Simulation summary

formula & space group & system & theory & remark & result \\
\hline
bare W(110) slab & - & reaction Zr(NMe2)4 → C8H23N4Zr* + H* (by C-H scission; Zr(NMe2)4 = tetrakis(dimethylamido)zirconium) at a full inhibitor layer of bis(dimethylamino)dimethylsilane (bound by SiMe2(NMe2)2 → SiC4H12N* + C2H6N*; 1.3 per nm²), less one molecule per cell,, 1.48 nm² slab cell, gas phase at 10 Pa & transition-state theory on rev-vdW-DF2//r²SCAN+rVV10 & not checked against measurements; its electronic state is in doubt; with estimated vibrations & log10 of the net rate per site in s⁻¹ at 150 °C, ignoring competing reactions 4.2; log10 of the net rate per site in s⁻¹ at 250 °C, ignoring competing reactions 4.1; log10 of the net rate per site in s⁻¹ at 350 °C, ignoring competing reactions 4.1 \\
amorphous indium gallium zinc oxide with an atomic ratio of In:Ga:Zn = 2:1:1 & - & O atom (bonded to 3 In and 1 Zn; 3.24 Å from the defect) at an O vacancy (charge 0; the missing O was bonded to 2 In, 1 Ga and 1 Zn; nearest metals Ga at 1.7 Å, In at 2.0 Å, In at 2.2 Å, Zn at 2.2 Å and Zn at 3.1 Å) & DFT-r2SCAN & such values missed their lab check; a learned potential made the glass; it may ionize in a larger cell & ¹⁷O QCC (C_Q) 1.79 MHz; quadrupolar asymmetry 0.87 \\
gas-phase dissociation EtOH → CH2OH + CH3 & - & parent molecule: ethanol & ωB97M-V//ωB97X-D3(BJ) & not checked against measurements & D_0 3.68 eV \\
iridium (Ir) & Fm$\bar{3}$m, #225 & freestanding 4 nm (111) film, 18-layer slab at 300 K, current in the [1$\bar{2}$1] direction & PBEsol on rescaled r²SCAN geometries & not checked against measurements; a lower magnetic state may have been missed & width-normalized ballistic conductance 88.1 G₀/nm; area-specific ballistic conductance G$_{bal}$/A 1.71 ×10¹⁵ S/m²; specific ballistic conductance (G/A) divided by its bulk value 0.846; conductivity ratio σ/σ$_{bulk}$ assuming equal, constant relaxation times 0.739 \\
rutile tin dioxide & P4$_2$/mnm, #136 & Au$_\text{Sn}$ & DFT-HSE06 & a lower state may be missing & luminescence band width at room temperature for capture of a hole by the defect with charge 0 0.68 eV \\
CHC on O/Ru(0001) at an O precoverage of 9.8 atoms/nm² & - & surface cell area 1.02 nm² & r²SCAN+rVV10//rev-vdW-DF2 & the same calculation in rev-vdW-DF2 missed its lab check on clean surfaces & E$_f$ (vs. CH$_4$(g), H$_2$(g)) 3.30 eV; shift in adsorption energy vs. the clean surface (positive if weaker) 1.31 eV \\
bare C54-phase TiSi$_2$(001) & - & tricarbonyl(trimethylenemethane)ruthenium adsorbed on a full inhibitor layer of 3-hexyne (bound by hexyne → C6H9* + H*; 2.6 per nm²), 1.57 nm² supercell & r²SCAN+rVV10 & the slab has a lower form & minimum C(molecule)–H(inhibitor) distance 2.58 Å; elevation of the precursor's Ru above the highest non-hydrogen atom of the undisturbed layer 2.4 Å; q$_{Bader}$ of the adsorbed molecule -0.02 e \\
gaseous TiF4(NHMe2)⁻ & - & doublet, anion of: (dimethylamine)tetrafluorotitanium & ωB97X-D3(BJ) & - & zero-point energy E$_{ZP}$ 2.795 eV \\